First-principles data

Q: What does PBEsol give for AsHf3Ta (Pm-3m) (remark: without LO-TO splitting)?
A: The highest phonon wavenumber at q = 0 (without LO–TO splitting) is 387 cm^-1.

Task: estimate the PBEsol result for V2IrCu (P4/mmm) (remark: without LO-TO splitting).
Answer: highest phonon wavenumber at q = 0 (without LO–TO splitting) 276 cm^-1

Q: What does r2SCAN+rVV10 give for MoSe4Zr (P-6m2) (remark: without LO-TO splitting)?
A: The highest phonon wavenumber at q = 0 (without LO–TO splitting) is 323 cm^-1.

Task: estimate the r2SCAN result for B2O6PbSn (R-3) (remark: without LO-TO splitting).
Answer: highest phonon wavenumber at q = 0 (without LO–TO splitting) 1233 cm^-1